DFT results

Compound  Space group  Functional  Result  measured
Al2RuFe  I4/mmm  r2SCAN  theoretical density 6.83 g cm⁻³; E_hull (compound itself excluded from the hull) 105 meV atom⁻¹; cohesion energy 5.01 eV/atom; DOS at the Fermi level 0.53 per eV per atom  -
K2ReH6  Fm-3m  PBE  theoretical density 2.96 g cm⁻³; E_hull (compound itself excluded from the hull) 320 meV atom⁻¹; cohesion energy 2.50 eV/atom  -
SnHgNa2  F-43m  r2SCAN  theoretical density 6.42 g cm⁻³; E_hull (compound itself excluded from the hull) 34 meV atom⁻¹; cohesion energy 1.73 eV/atom; DOS at the Fermi level 0.09 per eV per atom  -
Zn12Ag3IrRh8  Cmmm  r2SCAN  theoretical density 10.67 g cm⁻³; E_hull (compound itself excluded from the hull) -3 meV atom⁻¹; cohesion energy 3.59 eV/atom; DOS at the Fermi level 0.26 per eV per atom  -
TaAc2LiO6  R-3  r2SCAN  theoretical density 9.22 g cm⁻³; E_hull (compound itself excluded from the hull) -23 meV atom⁻¹; cohesion energy 6.75 eV/atom  -
Co5LiO8  F-43m  r2SCAN+U  theoretical density 5.56 g cm⁻³; E_hull (compound itself excluded from the hull) 7 meV atom⁻¹  -
In3Rb2Br9  P-3m1  r2SCAN+rVV10  theoretical density 4.52 g cm⁻³; E_hull (compound itself excluded from the hull) 41 meV atom⁻¹; cohesion energy 2.89 eV/atom  -
Ba2Mn3CoAs4  Ibam  r2SCAN  theoretical density 5.83 g cm⁻³; E_hull (compound itself excluded from the hull) 41 meV atom⁻¹; cohesion energy 3.86 eV/atom; DOS at the Fermi level 0.12 per eV per atom  -
HgI (dimercury diiodide)  I4/mmm  r2SCAN+D4  theoretical density 7.50 g cm⁻³; E_hull (compound itself excluded from the hull) -41 meV atom⁻¹  density = 7.7 g/cm³ (tetragonal, X-ray density)
Tl3OI  Pnma  r2SCAN+rVV10  theoretical density 8.80 g cm⁻³; E_hull (compound itself excluded from the hull) 85 meV atom⁻¹; cohesion energy 2.89 eV/atom  -
cubic spinel indium zinc sulfide  -  r2SCAN+rVV10  theoretical density 4.72 g cm⁻³; E_hull (compound itself excluded from the hull) -9 meV atom⁻¹; cohesion energy 3.59 eV/atom  density = 4.74 g/cm³ (spinel, prepared at 40 kbar and 670 K, quenched)
SrSc2O4 (strontium scandate)  Cmcm  r2SCAN+U  theoretical density 4.56 g cm⁻³; E_hull (compound itself excluded from the hull) 31 meV atom⁻¹  SrSc2O4 (Pnma): density = 4.59 g/cm³
NiBa2TeO6  R-3m  PBE  theoretical density 6.43 g cm⁻³; E_hull (compound itself excluded from the hull) 20 meV atom⁻¹; cohesion energy 4.76 eV/atom  -
LiPtAu2O4  C2/m  r2SCAN  theoretical density 11.31 g cm⁻³; DOS at the Fermi level 0.532 per eV per atom  -
ReBiO4  Cmcm  r2SCAN  theoretical density 9.57 g cm⁻³; E_hull (compound itself excluded from the hull) 3 meV atom⁻¹; cohesion energy 5.11 eV/atom; DOS at the Fermi level 0.16 per eV per atom  -
BaCeO3 (barium cerium oxide)  Pm-3m  r2SCAN  theoretical density 6.16 g cm⁻³; E_hull (compound itself excluded from the hull) 48 meV atom⁻¹; cohesion energy 6.29 eV/atom  BaCeO3 (tetragonal perovskite): density = 6.363 g/cm³ (theoretical density)